Simulation summary

- Sr2MgPt3Al4 (#115): r2SCAN d_NN(Pt–Al) 2.55 Å, d_NN(Mg–Al) 2.67 Å, d_NN(Sr–Al) 3.30 Å